First-principles data

PBEsol gives BiSbTe [P3m1] (+4.5% [11̄00] uniaxial strain, lateral dimensions fixed) a mean distance to the nearest neighbour of 3.049 Å, a shortest distance from Sb to its first shell of neighbours of 3.006 Å and a longest distance from Sb to its first shell of neighbours of 3.228 Å. PBE gives CaRh₂O₄ [Fd3̄m] (shear strain of +3% between the [001] and [110] directions) a mean distance to the nearest neighbour of 2.096 Å, a shortest distance from O to its first shell of neighbours of 2.072 Å and a longest distance from O to its first shell of neighbours of 2.250 Å. PBE+D3(BJ) predicts that Sb₂Te₃ [R3̄m] (+1% (0001) biaxial strain, out-of-plane dimension fixed) has a mean distance to the nearest neighbour of 3.048 Å, a shortest distance from Te to its first shell of neighbours of 3.019 Å and a longest distance from Te to its first shell of neighbours of 3.166 Å. PBE gives Ag₂CuSn [Pm] (+1.6% [010] uniaxial strain, lateral dimensions fixed) a mean distance to the nearest neighbour of 2.842 Å, a shortest distance from Ag to its first shell of neighbours of 2.794 Å and a longest distance from Ag to its first shell of neighbours of 3.287 Å. r2SCAN gives GeSb2Se2Te2 [R-3m] (+3% biaxial strain in the (0001) plane, other dimensions held) a mean distance to the nearest neighbour of 2.953 Å, a shortest distance from Ge to its first shell of neighbours of 2.878 Å and a longest distance from Ge to its first shell of neighbours of 2.878 Å. PBE gives CsCl-type RuGa (keeping the RuAl lattice) a mean distance to the nearest neighbour of 2.601 Å and a mean distance from the Ga site to its 8 nearest neighbours of 2.601 Å. PBEsol predicts that InScO₃ [P6₃/mmc] (+1.5% (0001) biaxial strain, out-of-plane dimension fixed) has a mean distance to the nearest neighbour of 2.097 Å, a shortest distance from Sc to its first shell of neighbours of 2.006 Å and a longest distance from Sc to its first shell of neighbours of 2.113 Å. PBE gives a nanosheet of ordered Mg₀.₅Cd₀.₅Cl₂ a mean distance to the nearest neighbour of 2.561 Å, a height between the outermost atoms of 2.855 Å, a lattice constant a of 3.777 Å, a lattice constant b of 6.589 Å and a mean distance from the Cd site to its 6 nearest neighbours of 2.661 Å. PBE gives SnGeO4 [Cmmm] (+2% biaxial strain in the (001) plane, other dimensions held) a mean distance to the nearest neighbour of 1.981 Å, a shortest distance from O to its first shell of neighbours of 1.958 Å and a longest distance from O to its first shell of neighbours of 2.160 Å. r2SCAN predicts that Hf₂ZrTiN₄ [C2/m] (shear strain of +3% between the [001] and [010] directions) has a mean distance to the nearest neighbour of 2.201 Å, a shortest distance from Zr to its first shell of neighbours of 2.252 Å and a longest distance from Zr to its first shell of neighbours of 2.293 Å. PBEsol gives Na₆CSe [P6̄m2] (keeping the Na₆CTe lattice) a mean distance to the nearest neighbour of 2.747 Å and a mean distance from the Se site to its 11 nearest neighbours of 3.295 Å. PBE gives TaVNb₂O₁₀ [P1] (-4.5% (010) biaxial strain, out-of-plane dimension fixed) a mean distance to the nearest neighbour of 1.801 Å, a shortest distance from Nb to its first shell of neighbours of 1.773 Å and a longest distance from Nb to its first shell of neighbours of 2.194 Å. PBEsol predicts that CrPbO₄ [Cmmm] (keeping the CrSnO₄ lattice) has a mean distance to the nearest neighbour of 1.899 Å and a mean distance from the Pb site to its 6 nearest neighbours of 2.099 Å. r2SCAN predicts that HfPd₃ [R3̄m] (keeping the HfNi₃ lattice) has a mean distance to the nearest neighbour of 2.591 Å and a mean distance from the Pd site to its 12 nearest neighbours of 2.609 Å. r2SCAN gives Sr2ZrTiO6 [Fm-3m] (+2% biaxial strain in the (111) plane, other dimensions held) a mean distance to the nearest neighbour of 2.168 Å, a shortest distance from O to its first shell of neighbours of 1.983 Å and a longest distance from O to its first shell of neighbours of 2.100 Å. rev-vdW-DF2 predicts that a nanosheet of GeSb₂S₄ (in-plane uniaxial ε = +1.2%, ⊥ shortest lattice translation) has a mean distance to the nearest neighbour of 2.655 Å, a height between the outermost atoms of 10.02 Å, a shortest distance from S to its first shell of neighbours of 2.507 Å, a longest distance from S to its first shell of neighbours of 2.892 Å and a transverse strain in the plane of -0.354 %.